Calculated properties

a collision-limit estimate on r2SCAN-D4//PBE0-D3(BJ) gives the gas-phase reaction GeMe3(NHtBu) → GeMe3 + NHtBu (remark: not checked against measurements) an upper bound on log10(k∞/s⁻¹) at 200 °C of -14.9, an upper bound on log10(k∞/s⁻¹) at 300 °C of -8.8 and an upper bound on log10(k∞/s⁻¹) at 400 °C of -4.6.
a collision-limit estimate on ωB97M-V//PBE0-D3(BJ) gives the gas-phase reaction Mg(iPrCp)2 → Mg(iPrCp) + iPrCp (remark: not checked against measurements) an upper bound on log10(k∞/s⁻¹) at 200 °C of -16.7, an upper bound on log10(k∞/s⁻¹) at 300 °C of -10.0 and an upper bound on log10(k∞/s⁻¹) at 400 °C of -5.3.
a collision-limit estimate on r2SCAN-D4//PBE0-D3(BJ) predicts that the gas-phase reaction Cu(OAc)2 → Cu(OAc) + OAc (remark: not checked against measurements) has an upper bound on log10(k∞/s⁻¹) at 200 °C of -21.1, an upper bound on log10(k∞/s⁻¹) at 300 °C of -13.9 and an upper bound on log10(k∞/s⁻¹) at 400 °C of -8.9.
a collision-limit estimate on CCSD(T)//PBE0-D3(BJ) gives the gas-phase reaction TaHCl4 → TaCl4 + H (remark: not checked against measurements) an upper bound on log10(k∞/s⁻¹) at 200 °C of -10.6, an upper bound on log10(k∞/s⁻¹) at 300 °C of -5.8 and an upper bound on log10(k∞/s⁻¹) at 400 °C of -2.5.
a collision-limit estimate on r2SCAN-D4//PBE0-D3(BJ) gives the gas-phase reaction Ni(CO)3(thf) → Ni(CO)2(thf) + CO (thf: tetrahydrofuran) (remark: not checked against measurements) an upper bound on log10(k∞/s⁻¹) at 200 °C of 3.2, an upper bound on log10(k∞/s⁻¹) at 300 °C of 5.7 and an upper bound on log10(k∞/s⁻¹) at 400 °C of 7.5.
a collision-limit estimate on CCSD(T)//PBE0-D3(BJ) gives the gas-phase reaction InMe(OMe)2 → InMe(OMe) + OMe (remark: not checked against measurements) an upper bound on log10(k∞/s⁻¹) at 200 °C of -15.3, an upper bound on log10(k∞/s⁻¹) at 300 °C of -9.3 and an upper bound on log10(k∞/s⁻¹) at 400 °C of -5.1.
a collision-limit estimate on r2SCAN-D4//PBE0-D3(BJ) gives the gas-phase reaction CHF3 → CHF2 + F (remark: not checked against measurements) an upper bound on log10(k∞/s⁻¹) at 200 °C of -38.5, an upper bound on log10(k∞/s⁻¹) at 300 °C of -28.6 and an upper bound on log10(k∞/s⁻¹) at 400 °C of -21.7.
a collision-limit estimate on CCSD(T)//PBE0-D3(BJ) gives the gas-phase reaction TeMe2 → TeMe + Me (remark: not checked against measurements; spin-orbit coupling is treated only roughly) an upper bound on log10(k∞/s⁻¹) at 200 °C of -6.6, an upper bound on log10(k∞/s⁻¹) at 300 °C of -2.4 and an upper bound on log10(k∞/s⁻¹) at 400 °C of 0.6.
a collision-limit estimate on ωB97M-V//PBE0-D3(BJ) predicts that the gas-phase reaction Co(tfac)3 → Co(tfac)2 + tfac (tfac: trifluoroacetylacetonato) (remark: not checked against measurements; the functionals disagree widely) has an upper bound on log10(k∞/s⁻¹) at 200 °C of 2.7, an upper bound on log10(k∞/s⁻¹) at 300 °C of 6.3 and an upper bound on log10(k∞/s⁻¹) at 400 °C of 8.8.
a collision-limit estimate on PBE0-D3(BJ) predicts that the gas-phase reaction BiH2Et → BiH2 + Et (remark: not checked against measurements) has an upper bound on log10(k∞/s⁻¹) at 200 °C of -1.6, an upper bound on log10(k∞/s⁻¹) at 300 °C of 1.9 and an upper bound on log10(k∞/s⁻¹) at 400 °C of 4.4.
a collision-limit estimate on CCSD(T)//PBE0-D3(BJ) gives the gas-phase reaction V(iBu)Cl3 → VCl3 + iBu (remark: not checked against measurements; the program warned about an electronic state) an upper bound on log10(k∞/s⁻¹) at 200 °C of -2.7, an upper bound on log10(k∞/s⁻¹) at 300 °C of 1.3 and an upper bound on log10(k∞/s⁻¹) at 400 °C of 4.0.
a collision-limit estimate on r2SCAN-D4//PBE0-D3(BJ) predicts that the gas-phase reaction Ti(C5Me5)(NH2)3 → Ti(C5Me5)(NH2)2 + NH2 (remark: not checked against measurements) has an upper bound on log10(k∞/s⁻¹) at 200 °C of -17.4, an upper bound on log10(k∞/s⁻¹) at 300 °C of -11.1 and an upper bound on log10(k∞/s⁻¹) at 400 °C of -6.7.
a collision-limit estimate on ωB97M(2)//PBE0-D3(BJ) predicts that the gas-phase reaction SnCl → Sn + Cl (remark: not checked against measurements; spin-orbit coupling is treated only roughly) has an upper bound on log10(k∞/s⁻¹) at 200 °C of -25.8, an upper bound on log10(k∞/s⁻¹) at 300 °C of -18.8 and an upper bound on log10(k∞/s⁻¹) at 400 °C of -13.9.
a collision-limit estimate on ωB97M(2)//PBE0-D3(BJ) gives the gas-phase reaction SiMe(OMe)3 → SiMe(OMe)2 + OMe (remark: not checked against measurements) an upper bound on log10(k∞/s⁻¹) at 200 °C of -37.5, an upper bound on log10(k∞/s⁻¹) at 300 °C of -27.6 and an upper bound on log10(k∞/s⁻¹) at 400 °C of -20.6.
a collision-limit estimate on r2SCAN-D4//PBE0-D3(BJ) predicts that the gas-phase reaction GaF2Cl → GaF2 + Cl (remark: not checked against measurements) has an upper bound on log10(k∞/s⁻¹) at 200 °C of -27.0, an upper bound on log10(k∞/s⁻¹) at 300 °C of -19.4 and an upper bound on log10(k∞/s⁻¹) at 400 °C of -14.0.
a collision-limit estimate on CCSD(T)//PBE0-D3(BJ) predicts that the gas-phase reaction SnCl2(thf) → SnCl2 + THF (thf: tetrahydrofuran) (remark: not checked against measurements) has an upper bound on log10(k∞/s⁻¹) at 200 °C of 9.1, an upper bound on log10(k∞/s⁻¹) at 300 °C of 10.7 and an upper bound on log10(k∞/s⁻¹) at 400 °C of 11.8.
a collision-limit estimate on PBE0-D3(BJ) predicts that the gas-phase reaction GaMe3(thf) → GaMe3 + THF (thf: tetrahydrofuran) (remark: not checked against measurements) has an upper bound on log10(k∞/s⁻¹) at 200 °C of 12.3.
a collision-limit estimate on PBE0-D3(BJ) gives the gas-phase reaction HfCl3(NHMe) → HfCl3 + NHMe (remark: not checked against measurements) an upper bound on log10(k∞/s⁻¹) at 200 °C of -26.5, an upper bound on log10(k∞/s⁻¹) at 300 °C of -18.7 and an upper bound on log10(k∞/s⁻¹) at 400 °C of -13.2.
a collision-limit estimate on CCSD(T)//PBE0-D3(BJ) gives the gas-phase reaction Al(CF3)Cl2 → AlCl2 + CF3 (remark: not checked against measurements) an upper bound on log10(k∞/s⁻¹) at 200 °C of -16.8, an upper bound on log10(k∞/s⁻¹) at 300 °C of -10.7 and an upper bound on log10(k∞/s⁻¹) at 400 °C of -6.4.
a collision-limit estimate on PBE0-D3(BJ) predicts that the gas-phase reaction Ti(MeCp)Me3 → Ti(MeCp)Me2 + Me (remark: not checked against measurements) has an upper bound on log10(k∞/s⁻¹) at 200 °C of -6.2, an upper bound on log10(k∞/s⁻¹) at 300 °C of -1.9 and an upper bound on log10(k∞/s⁻¹) at 400 °C of 1.1.
a collision-limit estimate on ωB97M-V//PBE0-D3(BJ) predicts that the gas-phase reaction RhCp(CO)(NMe3) → RhCp(NMe3) + CO (remark: not checked against measurements; unsure, as CCSD(T) disagrees) has an upper bound on log10(k∞/s⁻¹) at 200 °C of -2.5, an upper bound on log10(k∞/s⁻¹) at 300 °C of 1.3 and an upper bound on log10(k∞/s⁻¹) at 400 °C of 4.0.
a collision-limit estimate on PBE0-D3(BJ) gives the gas-phase reaction MgCl(NEt2) → MgCl + NEt2 (remark: not checked against measurements) an upper bound on log10(k∞/s⁻¹) at 200 °C of -12.0, an upper bound on log10(k∞/s⁻¹) at 300 °C of -6.7 and an upper bound on log10(k∞/s⁻¹) at 400 °C of -3.0.
a collision-limit estimate on CCSD(T)//PBE0-D3(BJ) gives the gas-phase reaction AsH2(nPr) → AsH2 + nPr (remark: not checked against measurements) an upper bound on log10(k∞/s⁻¹) at 200 °C of -9.2, an upper bound on log10(k∞/s⁻¹) at 300 °C of -4.2 and an upper bound on log10(k∞/s⁻¹) at 400 °C of -0.8.
a collision-limit estimate on r2SCAN-D4//PBE0-D3(BJ) predicts that the gas-phase reaction SnH2 → SnH + H (remark: not checked against measurements; spin-orbit coupling is treated only roughly) has an upper bound on log10(k∞/s⁻¹) at 200 °C of -11.5, an upper bound on log10(k∞/s⁻¹) at 300 °C of -6.7 and an upper bound on log10(k∞/s⁻¹) at 400 °C of -3.4.